LiHf2N3 (space group P-3m1, No. 164)
functional: TASK
hole conductivity effective mass (directional harmonic mean): 0.798 m₀

CaLaAsTe (space group R3m, No. 160)
functional: LDA
hole conductivity effective mass (directional harmonic mean): 0.505 m₀

ordered In0.4Ga0.6As0.8P0.2 (space group Cm, No. 8)
functional: HSE06
hole conductivity effective mass (directional harmonic mean): 0.132 m₀
E_mix (ref. Ga5As4P and In5As4P, both Imm2): 18.08 meV/atom

Cs2Ni2CoS4 (space group Fmmm, No. 69)
functional: r2SCAN+rVV10
hole conductivity effective mass (directional harmonic mean): 3.882 m₀
largest atomic spin magnetic moment: 1.071 μ_B

Hf4N4At3Br (space group Fmm2, No. 42)
functional: optB88-vdW
remark: doubtful
hole conductivity effective mass (directional harmonic mean): 0.573 m₀

ScGaAlN3 (space group I4mm)
functional: PBEsol
hole conductivity effective mass (directional harmonic mean): 0.319 m₀
Voigt–Reuss–Hill shear modulus: 156.8 GPa
Young's modulus (Voigt–Reuss–Hill average): 381.3 GPa
elastic stiffness constant C11: 447.5 GPa
elastic stiffness constant C12: 51.70 GPa

TiSiC2 (space group P-4m2, No. 115)
functional: PBEsol
remark: doubtful: the gap is so narrow that the bands may be inverted
hole conductivity effective mass (directional harmonic mean): 0.741 m₀

K2MgGeO4 (space group I-4, No. 82)
functional: r²SCAN
hole conductivity effective mass (directional harmonic mean): 3.584 m₀

BaSrZrS4 (space group P21/m)
functional: PBEsol
hole conductivity effective mass (directional harmonic mean): 1.258 m₀

ordered Mg0.25Cd0.5Zn0.25Se (space group P-42m, No. 111)
functional: PBEsol
hole conductivity effective mass (directional harmonic mean): 0.251 m₀
Voigt–Reuss–Hill shear modulus: 17.61 GPa
Young's modulus (Voigt–Reuss–Hill average): 47.60 GPa
elastic stiffness constant C11: 68.28 GPa
elastic stiffness constant C12: 46.53 GPa

Pb3SnSe3Te (space group R3m, No. 160)
functional: r2SCAN+rVV10
hole conductivity effective mass (directional harmonic mean): 0.100 m₀

ordered Mg0.25Zn0.75S0.5Te0.5 (space group C2, No. 5)
functional: r²SCAN
hole conductivity effective mass (directional harmonic mean): 0.431 m₀
maximum zone-centre vibrational frequency of the computational cell: 348.9 cm⁻¹
E_mix (ref. Mg2STe and Zn2STe, both I-42d): 9.346 meV/atom

Tl3VSeS3 (space group R3m, No. 160)
functional: vdW-DF2
remark: doubtful
hole conductivity effective mass (directional harmonic mean): 0.941 m₀

ordered Zn2Sn0.5Si0.5O4 (space group F-43m, No. 216)
functional: PBEsol
remark: doubtful
hole conductivity effective mass (directional harmonic mean): 2.324 m₀

AlCrO2Cl2 (space group Pmm2, No. 25)
functional: r2SCAN+D3(BJ)
remark: doubtful
hole conductivity effective mass (directional harmonic mean): 1.202 m₀

Ag2ZnGeS2Te2 (space group Fmm2)
functional: HSE06
remark: doubtful: the gap is so narrow that the bands may be inverted
hole conductivity effective mass (directional harmonic mean): 0.463 m₀

Li2InAsS4 (space group I-42m)
functional: PBEsol
hole conductivity effective mass (directional harmonic mean): 0.324 m₀
Voigt–Reuss–Hill shear modulus: 16.06 GPa
Young's modulus (Voigt–Reuss–Hill average): 40.44 GPa
elastic stiffness constant C11: 61.47 GPa
elastic stiffness constant C12: 26.23 GPa

K3Na3Sb2AsH3 (space group R3, No. 146)
functional: LDA
hole conductivity effective mass (directional harmonic mean): 0.707 m₀

K2SnWO6 (space group Fm-3m)
functional: r²SCAN
remark: doubtful
hole conductivity effective mass (directional harmonic mean): 1.424 m₀

Hf4SnS6Se4 (space group P3m1)
functional: r2SCAN+D3(BJ)
hole conductivity effective mass (directional harmonic mean): 0.344 m₀

Sr2GaPO6 (space group Fm-3m, No. 225)
functional: EV93
remark: doubtful
hole conductivity effective mass (directional harmonic mean): 1.028 m₀

ScPb2NbO6 (space group Amm2, No. 38)
functional: r²SCAN
hole conductivity effective mass (directional harmonic mean): 0.622 m₀
Voigt–Reuss–Hill shear modulus: 50.46 GPa
Young's modulus (Voigt–Reuss–Hill average): 130.7 GPa
Poisson's ratio (Voigt–Reuss–Hill average): 0.295
aggregate compressional wave velocity VP: 4.755 km s⁻¹

Cd6S5Se (space group Pmm2, No. 25)
functional: r2SCAN+D4
hole conductivity effective mass (directional harmonic mean): 0.382 m₀

Al3TaO7 (space group C2221)
functional: r2SCAN+rVV10
remark: doubtful
hole conductivity effective mass (directional harmonic mean): 1.934 m₀